DFT results

Within r²SCAN, the 99Ru Mössbauer spectrum of Ru6SiP3 (space group P21/m) is found to have a mean isomer shift against Ru metal of -0.50 mm/s.